Simulation summary

crystal; case; method; remark; result
Rh(111) (clean surface); reaction MoF6 → MoF5* + F*, 0.99 nm² supercell; RPBE//r²SCAN+rVV10; "not checked against measurements; its electronic state is in doubt; r2SCAN+rVV10's magnetism here may be an artefact"; annealed-surface reaction energy, separated reactants to adsorbed products 1.00 eV
wurtzite-structure (B4) CoO(0001) with 5.7 bridging OH per nm², standing in for the native oxide of cobalt; "reaction O-[C6H11]* + MoO2Cl2 → O-MoOCl2(O[C6H11])* at a full inhibitor layer of 3-hexyne (bound by hexyne + H* → C6H11*; 2.8 per nm²), less one molecule per cell,, 1.40 nm² supercell"; optB88-vdW//r²SCAN+rVV10; "not checked against measurements; other bonds change too; this method nearly closes the oxide's gap"; ΔEr for forming the adsorbed products from the non-interacting reactants -1.75 eV
aminated m-HfO₂(001) with 3.8 bridging NH₂/nm² and 3.8 bridging OH/nm²; reaction Ru(EtCp)2 → Ru(EtCp)* + EtCp* (Ru(EtCp)2 = bis(ethylcyclopentadienyl)ruthenium), 1.06 nm² supercell; rev-vdW-DF2//r²SCAN+rVV10; "not checked against measurements; the slab has a lower form"; annealed-surface reaction energy, separated reactants to adsorbed products 2.16 eV
disordered RuO2 layer on Ru(0001), with 3.8 OH per nm² (a model of ruthenium's native oxide); "reaction Hf(NMe2)4 → C8H23HfN4* + H* (by C-H scission; Hf(NMe2)4 = tetrakis(dimethylamido)hafnium) at a full inhibitor layer of butanethiol (bound by BuSH + OH* → C4H9S* + H2O; 3.8 per nm²), less one molecule per cell,, 1.57 nm² cell"; rev-vdW-DF2//r²SCAN+rVV10; "not checked against measurements; its electronic state is in doubt; one patch of a glass that a learned potential made; the reference layer relaxed to a lower form"; ΔEr for forming the adsorbed products from the non-interacting reactants -0.17 eV
a-SiO₂ slab with 4.1 surface OH per nm²; "reaction Ru(tmm)(CO)3 → Ru(tmm)(CO)2* + CO (Ru(tmm)(CO)3 = tricarbonyl(trimethylenemethane)ruthenium) at a full inhibitor layer of (dimethylamino)dimethyl(octyl)silane (bound by SiMe2(nOct)(NMe2) + H* → SiC10H23* + C2H7N; 2.8 per nm²), less one molecule per cell,, 1.45 nm² supercell"; rev-vdW-DF2//r²SCAN+rVV10; "not checked against measurements; one patch of a glass that a learned potential made; the reference layer relaxed to a lower form; the slab has a lower form"; ΔEr for forming the adsorbed products from the non-interacting reactants 1.01 eV
Si(100)-(2×1):Cl with one Cl per dimer atom; "reaction RuCp2 → Ru(C5H5)* + C5H5* (opening one of the surface's Si-Si bonds; RuCp2 = bis(cyclopentadienyl)ruthenium), 1.18 nm² supercell"; optB88-vdW//r²SCAN+rVV10; not checked against measurements; ΔEr for forming the adsorbed products from the non-interacting reactants 2.57 eV
clean (100)-oriented TiN surface; "reaction Ru(tmm)(CO)3 → Ru(tmm)(CO)2* + CO* (Ru(tmm)(CO)3 = tricarbonyl(trimethylenemethane)ruthenium) at a full inhibitor layer of dichlorodimethylsilane (bound by SiMe2Cl2 → SiC2H6Cl* + Cl*; 1.7 per nm²), 1.78 nm² supercell"; rev-vdW-DF2//r²SCAN+rVV10; not checked against measurements; ΔEr for forming the adsorbed products from the non-interacting reactants 0.04 eV
AlN(0001), with NH2 on three in four of the top Al atoms and NH3 on the rest, carrying the product of Mo(cht)(CO)3 → Mo(cht)(CO)2* + CO; reaction Mo(cht)(CO)2* + H2 → Mo(cht)(CO)2(H2) (which leaves the surface), 1.00 nm² supercell; r²SCAN+rVV10; "not checked against measurements; the polar slab has an unscreened field"; reaction energy between isolated reactants and isolated products 0.51 eV
amorphous Al₂O₃ slab terminated by 7.2 F per nm²; "reaction F* + HfCl4 → Cl* + HfFCl3 at a full inhibitor layer of aniline (bound by aniline → aniline*; 0.9 per nm²), 1.11 nm² supercell"; HSE06-D3(BJ)//r²SCAN+rVV10; "not checked against measurements; in the adsorbed product the ligand only bridges to the surface; one patch of a glass that a learned potential made; the slab has a lower form"; ΔEr for forming the adsorbed products from the non-interacting reactants -1.45 eV
Co(0001) (clean surface); "reaction MoCl5 → MoCl5* (between the inhibitors) at a full inhibitor layer of ethanol (bound by EtOH → C2H5O* + ½ H2; 5.4 per nm²), 1.47 nm² supercell"; r²SCAN+rVV10; "not checked against measurements; the inhibitors move aside, over an unknown barrier"; ΔEr for forming the adsorbed products from the non-interacting reactants -2.72 eV
hydroxylated monoclinic ZrO2(-111), with 4.5 bridging OH per nm², carrying the product of O-H* + MoCp2H2 → O-MoH2(C5H5)* + CpH; reaction MoH2(C5H5)* + H2 → MoH3(C5H5)* + H* (with that H on an atom that held the fragment), 1.33 nm² supercell; HSE06-D3(BJ)//r²SCAN+rVV10; not checked against measurements; ΔEr for forming the adsorbed products from the non-interacting reactants -0.85 eV
bare cubic TaN(100), distorted; "reaction MoCl5 → MoCl4* + Cl* at a full inhibitor layer of pyridine (bound by pyridine → C5H4N* + ½ H2; 5.2 per nm²), less one molecule per cell,, 1.54 nm² cell"; optB88-vdW//r²SCAN+rVV10; "not checked against measurements; its electronic state is in doubt; the ideal slab's distortion is peculiar to this cell"; ΔEr for forming the adsorbed products from the non-interacting reactants -2.55 eV
amorphous Si3N4 with 4.3 NH2 and 4.3 NH per nm²; "reaction Ru(tmm)(CO)3 → Ru(tmm)(CO)2* + CO (Ru(tmm)(CO)3 = tricarbonyl(trimethylenemethane)ruthenium) at a full inhibitor layer of pinacolborane (bound by HBpin + H* → BC6H12O2* + H2; 1.7 per nm²), 1.16 nm² cell"; HSE06-D3(BJ)//r²SCAN+rVV10; "not checked against measurements; a spectator ligand has slipped on or left its metal; its edge-sharing tetrahedra may be unusually reactive; one patch of a glass that a learned potential made; the slab has a lower form"; "ΔEr for forming the adsorbed products from the non-interacting reactants 1.53 eV; reaction energy between isolated reactants and isolated products 1.77 eV"
Ru(0001) (clean surface); "reaction Ru(EtCp)2 → C14H17Ru* + H* (by C-H scission; Ru(EtCp)2 = bis(ethylcyclopentadienyl)ruthenium) at a full inhibitor layer of (diethylamino)trimethylsilane (bound by SiMe3(NEt2) → SiC7H18N* + ½ H2; 1.9 per nm²), less one molecule per cell,, 1.57 nm² supercell"; optB88-vdW//r²SCAN+rVV10; "not checked against measurements; the inhibitors move aside, over an unknown barrier"; ΔEr for forming the adsorbed products from the non-interacting reactants -2.02 eV
bare W(110); "reaction AlMe2(OiPr) → AlMe(OiPr)* + Me* (AlMe2(OiPr) = isopropoxodimethylaluminium) at a full inhibitor layer of butanethiol (bound by BuSH → C4H9S* + ½ H2; 6.1 per nm²), 1.48 nm² cell"; r²SCAN+rVV10; "not checked against measurements; the inhibitors move aside, over an unknown barrier"; ΔEr for forming the adsorbed products from the non-interacting reactants 2.35 eV
amorphous WO3 with 4.1 OH per nm² (a model of tungsten's native oxide); reaction Mo(MeCp)(CO)2(NO) → Mo(CO)2(NO)* + MeCp* (Mo(MeCp)(CO)2(NO) = dicarbonyl(methylcyclopentadienyl)(nitrosyl)molybdenum), 1.46 nm² cell; HSE06-D3(BJ)//r²SCAN+rVV10; "not checked against measurements; one patch of a glass that a learned potential made"; ΔEr for forming the adsorbed products from the non-interacting reactants 0.38 eV
Ge(100)-(2×1):H with one H per dimer atom; reaction MoO2Cl2 → MoO2Cl2* (in which the surface's Ge-Ge bond parts), 1.28 nm² supercell; optB88-vdW//r²SCAN+rVV10; not checked against measurements; annealed-surface reaction energy, separated reactants to adsorbed products -0.56 eV
Mo native oxide, modeled as a-MoO₃ with 4.1 OH/nm²; "reaction O-H* + Ru(tmm)(CO)3 → O-Ru(CO)3(tmm·H)* (Ru(tmm)(CO)3 = tricarbonyl(trimethylenemethane)ruthenium) at a full inhibitor layer of butanethiol (bound by BuSH + OH* → C4H9S* + H2O; 4.1 per nm²), less one molecule per cell,, 1.46 nm² supercell"; rev-vdW-DF2//r²SCAN+rVV10; "not checked against measurements; one patch of a glass that a learned potential made"; ΔEr for forming the adsorbed products from the non-interacting reactants -0.25 eV
Cu(111) (clean surface); "reaction [C6H5O]* + HfCl4 → Cl* + [C6H5O]HfCl3 at a full inhibitor layer of phenol (bound by phenol → C6H5O* + ½ H2; 4.7 per nm²), less one molecule per cell,, 1.48 nm² supercell"; r²SCAN+rVV10; not checked against measurements; reaction energy between isolated reactants and isolated products -0.47 eV
amorphous Ta₂O₅ surface with 4.7 OH per nm², after dissociative adsorption Mo(cht)(CO)₃ → Mo(cht)(CO)₂* + CO; reaction Mo(cht)(CO)2* + H2 → MoH(CO)2(cht·H)* (with further changes of bonds), 1.27 nm² supercell; ωB97M-V//r²SCAN+rVV10; "not checked against measurements; one patch of a glass that a learned potential made; other bonds change too; the slab has a lower form"; ΔEr for forming the adsorbed products from the non-interacting reactants 0.29 eV
clean (100)-oriented TiC surface; "reaction [C4H9S]* + Hf(NMe2)4 → NMe2* + [C4H9S]Hf(NMe2)3 (Hf(NMe2)4 = tetrakis(dimethylamido)hafnium) at a full inhibitor layer of butanethiol (bound by BuSH → C4H9S* + H*; 2.5 per nm²), less one molecule per cell,, 1.21 nm² supercell"; rev-vdW-DF2//r²SCAN+rVV10; not checked against measurements; ΔEr for forming the adsorbed products from the non-interacting reactants -0.63 eV
Mo(110) with a (2×1) overlayer of 0.5 ML O in threefold hollow sites; "reaction Ru(tmm)(CO)3 → RuC6H6O2* + CO* (Ru(tmm)(CO)3 = tricarbonyl(trimethylenemethane)ruthenium) at a full inhibitor layer of (dimethylamino)trimethylsilane (bound by SiMe3(NMe2) → SiC3H9* + C2H6N*; 1.1 per nm²), less one molecule per cell,, 1.82 nm² supercell"; optB88-vdW//r²SCAN+rVV10; not checked against measurements; ΔEr for forming the adsorbed products from the non-interacting reactants -0.58 eV
OH/H-terminated Si₀.₅Ge₀.₅(100) (Si-OH and Ge-H on every dimer, alternating from side to side along the row); reaction Ge-H* + RuO4 → Ge-(RuO4·H)*, 1.22 nm² supercell; r²SCAN+rVV10; "not checked against measurements; one random arrangement of the alloy"; annealed-surface reaction energy, separated reactants to adsorbed products -3.32 eV